Within PBEsol on HSE06 geometries, a substitutional C impurity at the O site adjacent to a substitutional Y impurity at the Hf site (C_{O}–Y_{Hf}) in monoclinic hafnium oxide (charge 0, spin 1/2, on the O site with 3 Hf at a mean 2.08 Å, about C1 symmetry, nucleus: Hf with 7 O at 2.04 to 2.24 Å, 3.15 Å from the atom with the most spin) (remark: the isotropic part lacks core polarization) is found to have an isotropic hyperfine coupling constant of ¹⁷⁷Hf of 27.1 MHz and a dipolar ¹⁷⁷Hf hyperfine coupling constant T (A∥ = a_iso + 2T) of 1.93 MHz.